First-principles data

formula  system  theory  remark  ¹⁷O NMR quadrupolar coupling parameter C_Q [MHz]  asymmetry parameter η of the electric field gradient tensor
amorphous InGaZnO4 (cooled at 3 K/ps)  O atom (bonded to 1 In, 1 Ga and 1 Zn; 3.63 Å from the defect) at interstitial H (charge -1; as a hydroxyl; nearest metals Ga at 2.5 Å, Zn at 2.5 Å, In at 2.6 Å, In at 2.6 Å and Zn at 3.3 Å)  r2SCAN  such values missed their lab check; a learned potential made the glass; it may ionize in a larger cell; metals trap two of the electrons, and in HSE06 such forms are almost never as stable as charge +1  4.98  0.26